crystal	symmetry	system	method	remark	Ca-43 hyperfine principal value with the smallest modulus [MHz]	middle principal ⁴³Ca hyperfine interaction constant by absolute value [MHz]	largest-magnitude principal value of the ⁴³Ca hyperfine tensor [MHz]
wurtzite GaN	P63mc	Ca on Ga's site next to Sc on Ga's site, charge 0, spin 1/2, about C1 symmetry, nucleus: Ca with 4 N at 2.19 to 2.25 Å, part of the defect, 2.25 Å from the atom with the most spin	HSE	the isotropic part lacks core polarization	-6.31	-6.40	-27.9
AlN	-	Al-site Ca (Ca_Al), charge 0, spin 1/2, about Cs symmetry, nucleus: Ca with 5 N at 2.18 to 2.91 Å, part of the defect, 2.22 Å from the atom with the most spin	HSE	the isotropic part lacks core polarization	-4.19	-4.33	-29.2